DFT results

| crystal | case | functional | remark | energy of the segregated solute minus that at its most stable site in bulk Ru [eV] |
|---|---|---|---|---|
| N diffusion along the coincidence interface of Ru(0001) with β-Si3N4(0001) | 25:3 supercell match, relative rotation 30°, with the strain (2.6% and 2.6%) applied to Si<sub>3</sub>N<sub>4</sub> | RPBE | the same calculation in r2SCAN missed its lab check; an idealized interface | -2.19 |
| F diffusion along the Σ7 (21-30)[0001] symmetric tilt grain boundary in hcp Ru | - | DFT (PBEsol) | the same calculation in r2SCAN missed its lab check | -2.23 |